First-principles data

rutile tin dioxide, W substituting for Sn / DD-RSH-CAM (remark: further charges may be stable) / (+/2+) double donor level above the valence band: 2.48 eV / (+/2+) double donor level below the conduction band: 1.67 eV
Ba2In5P5 (Pnma), (100) surface, ending in Ba over Ba and P, from the bulk band edges / r2SCAN+rVV10 / ionization energy: 2.21 eV
rock-salt magnesium oxide, Pt interstitial / DD-RSH-CAM (remark: further charges may be stable) / zero-phonon line for electron capture in charge state +1: 4.47 eV / Franck-Condon shift d<sub>FC</sub> for capture of an electron by a center of charge +1: 1.64 eV / average phonon energy ⟨ħω⟩ for electron trapping at a defect of charge +1: 66 meV / lower-bound estimate of the Huang–Rhys parameter S for electron trapping in charge state +1: 24.7 / classical barrier for nonradiative electron capture in the +1 charge state: 1.23 eV / luminescence band maximum for radiative capture of an electron by the defect with charge +1: 2.84 eV
platinum(II) sulfide (P4<sub>2</sub>/m), (001)-oriented surface, terminated by half a layer of Pt over 2 S, from the bulk band edges / HSE06 / electron affinity χ: 5.07 eV
magnesium imide (P6/m), Nd substituting for Mg, site 6j at 0.07 0.43 0, in equilibrium with the phases into which the crystal would decompose / r2SCAN with HSE06 band edges / E<sub>form</sub> (E<sub>F</sub> at midgap): 0.28 eV
GaScSr<sub>2</sub>S<sub>5</sub> (Cmc2<sub>1</sub>), antisite Sr on the Sc sublattice / r2SCAN with HSE06 band edges (remark: further charges may be stable) / PL FWHM (300 K, electron capture, initial charge 0): 0.42 eV
octalithium silicate (P6<sub>3</sub>cm), (21-30)-oriented surface, terminated by LiO (out of Li<sub>2</sub>O) over LiO (out of Li<sub>2</sub>O), Li (out of Li<sub>2</sub>O), Li<sub>3</sub>O<sub>3</sub>, Li (out of Li<sub>2</sub>O) and Li, from the bulk band edges / HSE06 / ionization energy: 6.00 eV
Cu2ZnSiSe4 (Pmn21), neutral Cu vacancy, Cu-rich / r2SCAN / formation enthalpy: 0.04 eV
Sr2CaSbN (P4/mmm), (100) surface, ending in half a plane of SrCaN over SrSb, from the bulk band edges / r2SCAN+rVV10 / ionization energy: 2.12 eV
2H-molybdenum disulfide (P6<sub>3</sub>/mmc), complex of a Mo vacancy and N substituting for S / HSE06 (remark: N_S–v_Mo can rearrange into a lower defect; shallow levels aren't counted) / highest stable q: 0 e
Zr<sub>2</sub>Sc<sub>2</sub>O<sub>7</sub> (C2/m), (001)-oriented surface, terminated by half a layer of Sc over 2 O, from the bulk band edges / HSE06 / electron affinity χ: 1.45 eV
L21 TiFe<sub>2</sub>Si, (111)-oriented surface, terminated by Ti over Fe, from the bulk band edges / HSE06 / ionization energy: 3.40 eV
orthorhombic calcium zirconate, Ca diffusion via vacancies, ion charge: 2, path: the easiest that leads in all three directions / r2SCAN on a learned potential's paths / 3D migration barrier: 2.84 eV
GaFeCaO<sub>4</sub> (Cmcm), (110)-oriented surface, terminated by half a layer of Ca over 2 O, from the bulk band edges / HSE06 / ionization energy: 4.95 eV
m-zirconia, complex of a Zr vacancy and Si substituting for Zr / HSE06 (remark: Si_Zr–v_Zr(-4) may not be converged; shallow levels aren't counted) / lowest charge at which the defect is stable: -4 e
thorium monoantimonide (Fm-3m), (110)-oriented surface, terminated by ThSb over ThSb / r2SCAN+rVV10 / direction-averaged surface stress (tensile positive): 1.2 N/m
CdCo<sub>3</sub>N (Pm-3m), (111)-oriented surface, terminated by N over Co<sub>3</sub>Cd / r2SCAN / electron work function: 4.67 eV
trigonal BaCaCr2O8 (P-3m1), (10-12) surface plane, outermost layer O, subsurface CrO3, from the bulk band edges / HSE06 / electron affinity χ: 4.17 eV
AuAg<sub>3</sub>Ba<sub>6</sub> (P2<sub>1</sub>/m), neutral Au vacancy, Au-rich / r2SCAN / ΔE<sub>f</sub> without atomic relaxation: 1.74 eV / ΔM<sub>net</sub>: -0.6 Bohr magnetons
BaSm2PtO5 (P4/mbm), N_O, site 8k at 0.36 0.86 0.26 / HSE06 (remark: 4f levels left out) / (0/+) donor level above the valence band: 0.91 eV / (0/+) donor level below the conduction band: 2.99 eV / (-/0) acceptor level above the valence band: 1.51 eV / (-/0) acceptor level below the conduction band: 2.38 eV
HfO2 (Pca21), Sr on Hf's site next to Ta on Hf's site / PBE0 (remark: some electrons of Sr_Hf–Ta_Hf(-6) may be the host's own; Sr_Hf–Ta_Hf(-6) may not be converged; Sr_Hf–Ta_Hf(-7) may not be converged; some electrons of Sr_Hf–Ta_Hf(-7) may be the host's own) / (7-/6-) transition level above the valence band: 6.35 eV
TiNi<sub>2</sub>Ge (Fm-3m), neutral Ni vacancy, Ni-rich / r2SCAN / formation enthalpy: 0.06 eV
CsSb(PO4)2 (P-3), Cs vacancy / r2SCAN with HSE06 band edges (remark: further charges may be stable) / PL FWHM (300 K, electron capture, initial charge 0): 0.87 eV
2H-tungsten diselenide, complex of a W vacancy and Mo substituting for W / HSE06 / binding energy E<sub>b</sub> (energy released on pairing) for Fermi level at the valence band maximum: 0.01 eV / binding energy E<sub>b</sub> (energy released on pairing) for Fermi level in the middle of the gap: 0.03 eV / binding energy E<sub>b</sub> (energy released on pairing) for Fermi level at the conduction band minimum: 0.10 eV / binding energy E<sub>b</sub> (energy released on pairing) for neutral pair from neutral constituents: 0.01 eV